LDA gives a (010) slab of ZnTiMoO6 (space group Cm) (d_slab = 5.5 Å) a mean distance to the nearest neighbour of 1.812 Å, a distance between the film's outermost nuclei of 5.864 Å and a shortest distance between two atoms of 1.676 Å.

PET-MAD-S 1.6 (machine-learned potential) gives the (100) surface of Hf3Zr2N5 (space group C2/m) (14.0 Å film) a surface energy of 2.61 J/m2.